mBJ run on CsAsS3 in Immm finished: theoretical smallest direct gap = 2.573 eV